Computed values

- clean a-Al₂O₃ slab, surface Al atom (bonded to 3 O; 0.5 Å below the surface's top heavy atom): HSE06 ΔSCF on r2SCAN+rVV10 geometries (remark: one small patch, and a learned potential made the glass; its calibration, in a metal, may not carry over) vacuum-referenced Al 2p3/2 core-level binding energy calibrated against one experimental peak 79.98 eV
- AlN(0001) with a 3:4 ratio of adsorbed F to top-layer Al: r2SCAN ΔSCF on r2SCAN+rVV10 geometries (remark: its lab check passed, but had no case like this; the slab has an unscreened polarization field; its calibration, in a metal, may not carry over) interior Al 2p3/2 BE (depth ≈ 5 Å, vs. E_vac, one-point calibration to experiment) 80.04 eV